Q: What does transition-state theory on RPBE with r2SCAN+rVV10's prefactor give for a single Cu adatom at a close-packed step on Cu(100) with 50% Ge in the edge row, at every other site (remark: the same calculation in r2SCAN+rVV10 missed its lab check on barriers; the added element's arrangement is assumed; the prefactor is assumed, and may be tenfold off)?
A: The rate constant k(25 °C) per path for descent of the step by the exchange mechanism is 5.2e+07 s⁻¹, the rate constant k(100 °C) per path for descent of the step by the exchange mechanism is 4.9e+08 s⁻¹, the rate constant k(250 °C) per path for descent of the step by the exchange mechanism is 6.3e+09 s⁻¹ and the rate constant k(400 °C) per path for descent of the step by the exchange mechanism is 2.6e+10 s⁻¹.

Q: What does transition-state theory on PBEsol give for a single adatom of Ru at a step of type A (square microfacet) on Ru(0001), its edge row having Bi in every third site (remark: the same calculation in r2SCAN+rVV10 missed its lab check on barriers; the adatom is metastable, as it's lower once it enters or rearranges the surface; functionals disagree on its spin; the added element's arrangement is assumed; the prefactor is assumed, and may be tenfold off)?
A: The rate constant k(25 °C) per path for descent of the step by the exchange mechanism is 450000 s⁻¹, the rate constant k(100 °C) per path for descent of the step by the exchange mechanism is 1.1e+07 s⁻¹, the rate constant k(250 °C) per path for descent of the step by the exchange mechanism is 3.9e+08 s⁻¹ and the rate constant k(400 °C) per path for descent of the step by the exchange mechanism is 2.9e+09 s⁻¹.

Task: estimate the transition-state theory on PBEsol with r2SCAN+rVV10's prefactor result for a single Sb adatom at a close-packed step of Mo(110) (remark: the same calculation in r2SCAN+rVV10 missed its lab check on barriers; the prefactor is assumed, and may be tenfold off).
Answer: rate constant k(25 °C) per path for descent of the step by the exchange mechanism 2.5e-05 s⁻¹, rate constant k(100 °C) per path for descent of the step by the exchange mechanism 0.061 s⁻¹, rate constant k(250 °C) per path for descent of the step by the exchange mechanism 450 s⁻¹ and rate constant k(400 °C) per path for descent of the step by the exchange mechanism 63000 s⁻¹